DFT results

Crystal & Symmetry & Case & Theory & Remark & Result \\
\hline
CuAg$_{2}$FeO$_{4}$ & P2/m & neutral oxygen interstitial, 32 atoms per supercell & r²SCAN & doubtful & total spin moment per cell 8.057 Bohr magnetons; maximum site-projected spin moment 3.992 Bohr magnetons \\
2H-stannic sulfide & - & manganese atom occupying a tin lattice site, 1/9 substitution & LDA & - & total spin moment per cell 3 Bohr magnetons; maximum site-projected spin moment 2.949 Bohr magnetons \\
LiMnO2 & Fddd & Pb substituting for Li, 1 in 8 & r²SCAN & - & total spin moment per cell 1 Bohr magnetons \\
MgAl2O4 & I41/amd & Te substituting for Al, 1 in 8 & r²SCAN+rVV10 & - & total spin moment per cell 1 Bohr magnetons; maximum site-projected spin moment 0.376 Bohr magnetons \\
Bi$_{3}$Sc$_{2}$SbTe$_{9}$ & P1 & neutral bismuth vacancy defect (site 3 of 3), 30 atoms per supercell & r²SCAN+D3(BJ)-ATM & doubtful: the moment doesn't fit the electron count, so bands are partly filled on this k-mesh & total spin moment per cell 0.834 Bohr magnetons; maximum site-projected spin moment 0.205 Bohr magnetons \\
chalcopyrite AgInS2 & I-42d & Ta substituting for Ag, 1 in 10 & PBEsol+SOC & doubtful: the moment doesn't fit the electron count, so bands are partly filled on this k-mesh & total spin moment per cell 1.257 Bohr magnetons; maximum site-projected spin moment 0.578 Bohr magnetons; largest single-atom μ$_{orb}$ (magnitude) 0.131 Bohr magnetons \\
chalcopyrite MgSiP2 & I-42d & Ge substituting for P, 1 in 20 & r²SCAN+D3(BJ)-ATM & - & total spin moment per cell 1 Bohr magnetons; maximum site-projected spin moment 0.251 Bohr magnetons \\
ZnInYS$_{3}$ & Cmcm & neutral zinc-on-indium antisite, 36 atoms per supercell & PBEsol+U & - & total spin moment per cell 0.997 Bohr magnetons; maximum site-projected spin moment 0.311 Bohr magnetons \\
FeZnPO$_{5}$ & P$\bar{1}$ & neutral iron vacancy defect (site 1 of 2), 32 atoms per supercell & optB88-vdW & - & total spin moment per cell 4 Bohr magnetons; maximum site-projected spin moment 3.092 Bohr magnetons \\
BiCuSeTe & - & neutral selenium-on-copper antisite in a sheet, 32 atoms per supercell & GGA-PBEsol & doubtful: the moment doesn't fit the electron count, so bands are partly filled on this k-mesh & total spin moment per cell 0.776 Bohr magnetons; maximum site-projected spin moment 0.091 Bohr magnetons \\
ZrBi$_{2}$CaO$_{6}$ & R3 & cadmium atom occupying a bismuth lattice site (site 2 of 2), 1/8 substitution & SOGGA & - & total spin moment per cell 0.999 Bohr magnetons; maximum site-projected spin moment 0.067 Bohr magnetons \\
isokite (MgCaPO$_{4}$F) & - & neutral fluorine vacancy defect, 32 atoms per supercell & mBJ & - & total spin moment per cell 1 Bohr magnetons; maximum site-projected spin moment 0.051 Bohr magnetons \\